## Ti2Pt2GaSb (space group I-42d), (001) surface, ending in 2 Pt over Ti2GaSb, from the bulk band edges
HSE06 results
CBM depth below vacuum: 3.78 eV

## monoclinic InAlTe3 (space group Cc), Te(Al) center
HSE06 results
ε(+/0) − Ev: 0.37 eV
Ec − ε(+/0): 1.24 eV
ε(0/−) − Ev: 0.60 eV
Ec − ε(0/−): 1.01 eV
ε(−/3−) − Ev: 1.54 eV
Ec − ε(−/3−): 0.07 eV

## GGG garnet
r2SCAN results
nearest-neighbour bond length d(Ga–O): 1.85 angstrom
nearest-neighbour bond length d(Gd–O): 2.37 angstrom

## tetragonal Be2GeSiAs4 (space group I-4), V(Ge) center, at the allowed chemical potentials that minimize its formation energy
r2SCAN with HSE06 band edges results
defect formation energy at the valence band maximum (q = +2): 2.27 eV
defect formation energy at the valence band maximum (q = +1): 2.15 eV
defect formation energy at the valence band maximum (q = 0): 2.51 eV
defect formation energy at the valence band maximum (q = -1): 3.78 eV
defect formation energy at the valence band maximum (q = -2): 4.76 eV
defect formation energy at the valence band maximum (q = -3): 6.08 eV

## CaBiCuSe3 (space group P21/m), (10-1) surface, ending in Ca over Se
r2SCAN+rVV10 results
calculated surface gap: 1.12 eV

## VxRu1−xO2 (x = 0.25) (space group P42/mnm), configurationally random alloy
r2SCAN+U results
V/N: 10.4 Å³/atom

## tetragonal BaSr4Au2O8 (space group I4/mmm), La(Ba) center
DD-RSH-CAM results
remark: further charges may be stable
ε(+/−) − Ev: 3.44 eV
Ec − ε(+/−): 0.96 eV

## Ruddlesden–Popper Ba3Sn2O7, V(Sn) center
r2SCAN with HSE06 band edges results
ε(4+/3+) − Ev: 0.23 eV
Ec − ε(4+/3+): 3.31 eV
ε(3+/2+) − Ev: 0.86 eV
Ec − ε(3+/2+): 2.68 eV
ε(2+/+) − Ev: 0.96 eV
Ec − ε(2+/+): 2.58 eV

## (101)-oriented tetragonal AgCd2AlO4 surface (space group I-42m), top layer a half layer of Ag, then O
r2SCAN results
specific surface energy: 0.98 J/m^2

## rhombohedral Ca4IrO6 (space group R-3c), V(Ca)^{0} center, Wyckoff 6a, (x, y, z) = (0, 0, 0.25), Ca-rich chemical potentials
r2SCAN results
defect formation energy (no ionic relaxation): 6.21 eV
total moment difference (final − initial): 2 μB

## monoclinic HfO2 (space group P21/c), Sc on Hf's site next to Sc on Hf's site
HSE06 results
remark: the host may rearrange around Sc_Hf–Sc_Hf(+2); the host may rearrange around Sc_Hf–Sc_Hf(+1)
ε(2+/+) − Ev: 0.22 eV
Ec − ε(2+/+): 5.47 eV

## tetragonal CsNaTe (space group P4/nmm), Na(i) center, at the allowed chemical potentials that minimize its formation energy
r2SCAN+rVV10 with HSE06 band edges results
defect formation energy at the valence band maximum (q = +1): -1.25 eV
defect formation energy at the valence band maximum (q = 0): 1.58 eV

## (101)-oriented tetragonal Al2GeS surface (space group I-42d), top layer a half layer of Al, then S, Al and Ge, from the bulk band edges
HSE06 results
ionisation energy: 5.23 eV

## (100)-oriented monoclinic Ba6TeSe2S3 surface (space group C2/m), top layer Ba, then BaSeS, from the bulk band edges
HSE06 results
ionisation energy: 4.40 eV

## orthorhombic Zr2Ga3 (space group Fdd2), Cu as a dilute alloying solute
r2SCAN results
remark: it replaces Ga; with a chemical potential of -0.53 eV for the replaced atom
enthalpy of solution from the pure element: 0.24 eV

## orthorhombic MgSnAsP (space group I212121), P(As) center, at the allowed chemical potentials that minimize its formation energy
r2SCAN+rVV10 with HSE06 band edges results
defect formation energy with EF halfway between the VBM and CBM: 0.05 eV

## monoclinic Cu2CdSnTeSe3 (space group Cm), Al(Sn) center, at the allowed chemical potentials that minimize its formation energy
r2SCAN+rVV10 with HSE06 band edges results
defect formation energy with EF halfway between the VBM and CBM: 0.43 eV

## (001)-oriented tetragonal Sc4SiSe3 surface (space group I4/mmm), top layer Sc2SiSe, then Sc
r2SCAN results
work function φ: 3.64 eV

## trigonal Rb2TbYO4 (space group P-3m1), Mg(Tb) center, at the allowed chemical potentials that minimize its formation energy
r2SCAN with HSE06 band edges results
defect formation energy at the valence band maximum (q = +1): 1.29 eV
defect formation energy at the valence band maximum (q = 0): 1.79 eV
defect formation energy at the valence band maximum (q = -1): 3.10 eV

## low quartz (silicon(IV) oxide), H(i)-As(Si)
HSE06 results
magnetic moment (q = 0): 0 μB
magnetic moment (q = -2): 0 μB

## Sr2BiGeS5 (space group Cmc21), (010) surface, ending in S over S
r2SCAN+rVV10 results
S surface-atom displacement along the outward normal, referenced to the slab center: -0.13 angstrom

## (31-1)-oriented monoclinic SbS2 surface (space group C2/m), top layer S, then Sb
r2SCAN+rVV10 results
calculated surface gap: 0.91 eV

## tetragonal Mg2SnSiAs4 (space group I-4), substitutional vanadium impurity at the Sn site, at the allowed chemical potentials that minimize its formation energy
r2SCAN+rVV10 with HSE06 band edges results
defect formation energy with EF halfway between the VBM and CBM: 1.45 eV

## orthorhombic BIBO, V(Bi)^{0} center, Bi-rich
r2SCAN results
defect formation energy: 7.49 eV